With BEEF-vdW on rev-vdW-DF2 geometries, we obtain for an ordered monolayer of the phosphonic acid C8H19O3P (R-PO(OH)2 → RPO3H* + H*, R = octyl, H* on a surface anion) on clean GaN(10-10) surface (molecules packed at 4.06 per nm², 2 to a cell) (remark: not checked against measurements; protons moved, so the layer isn't quite the equation's product) a reaction energy per molecule (from the uncoated surface and the gas, negative if favourable) of -4.41 eV.
Calculations on an Os-on-Zr substitution (OsZr) in monoclinic ZrO2 (P2_1/c) (charge -3, spin 1/2, about C1 symmetry, nucleus: O with 1 Os at 2.08 Å and 3 Zr at 2.11 to 2.23 Å, 2.08 Å from the atom with the most spin) with DD-PBE0 on HSE06 geometries (remark: this charge is never the stable one) yield an isotropic ¹⁷O hyperfine coupling a of 0.10 MHz, an axial ¹⁷O hyperfine coupling b (A∥ = a + 2b) of -3.03 MHz, a quadrupole coupling eQVzz/h of ¹⁷O of -3.13 MHz and a net spin on the atom (in its Voronoi cell) of 0.011 electrons.
With HISS, we obtain for C on O's site with added H near the interface of amorphous Al2O3 on β-Ga2O3(-201) (0.8 Å inside β-phase Ga2O3 from interface #1) (remark: one site in one model; the passivant doesn't stay bonded at the defect; includes a wider rearrangement of the stack; an unsure charge correction; the same calculation in HSE06 missed its lab check) a transition level above valence band of β-Ga2O3 (+5/+1) of 3.41 eV.
Calculations on the H-Li pair (H_i–Li_Ga) in beta-Ga2O3 (4-fold O-coordinated Ga site, mean distance 1.84 Å, total magnetic moment 1 μB for q = 0 and 0 μB for q = -1) with HSE06 (remark: the host also self-traps holes; such energies were too low in their lab check) yield a vertical emission energy if radiative (hole capture at charge -1) of 0.30 eV and a vertical photoionization energy (hole release from charge 0) of 2.71 eV.
Calculations on an adlayer of NiCp on Al-terminated Ni2Al3(10-11) (1.21 nm² cell) with optB88-vdW//rev-vdW-DF2 (remark: not checked against measurements) yield a mean formation energy per adsorbate (0.8 per nm², against Ni(s), CH4(g) and H2(g)) of 3.50 eV, a mean formation energy per adsorbate (1.7 per nm², against Ni(s), CH4(g) and H2(g)) of 3.48 eV, a mean formation energy per adsorbate (2.5 per nm², against Ni(s), CH4(g) and H2(g)) of 3.58 eV, a mean formation energy per adsorbate (3.3 per nm², against Ni(s), CH4(g) and H2(g)) of 3.85 eV and a mean formation energy per adsorbate (4.1 per nm², against Ni(s), CH4(g) and H2(g)) of 4.41 eV.
Calculations on an Ag-on-Zn substitution (AgZn) in cubic ZnSe (total magnetization (μB): 1 for q = 0, 0 for q = -1) with DD-r²SCAN (remark: from an extrapolated curve; such barriers missed their lab check, and real ones can be far lower) yield a classical capture barrier from the configuration-coordinate curves (hole capture at charge -1) of 0.30 eV.
With HSE06, we obtain for hydrogen interstitial near the interface between orthorhombic HfO2(100) and amorphous SiO2 (4.0 Å inside o-HfO2 from interface #2, 1 O neighbours at charge +1, 3 Hf neighbours at charge -2) (remark: one site in one model; shallow levels aren't counted) a stable charge with the Fermi level at the VBM of orthorhombic HfO2 of 1 e and a stable charge with the Fermi level at the CBM of orthorhombic HfO2 of -1 e.
With r²SCAN on HSE06 geometries, we obtain for a Mg-on-Si substitution (MgSi) in 3C-SiC (3C polytype, charge +1, spin 3/2, about Td symmetry, nucleus: Si with 4 C at 1.88 to 1.89 Å, 3.58 Å from the atom with the most spin, mean of 6 alike) a net spin on the atom (in its Voronoi cell) of 0.000 electrons.